## Bi2BaNa4 (R-3m)
r²SCAN+rVV10 shifted to the HSE06 gap results
refractive index at long wavelengths: 3.22
electronic permittivity: 10.3
refractive index at 589 nm: 4.50
birefringence at long wavelengths: 0.065
birefringence at 589 nm: 1.205
onset of direct absorption at 1 per μm: 0.74 eV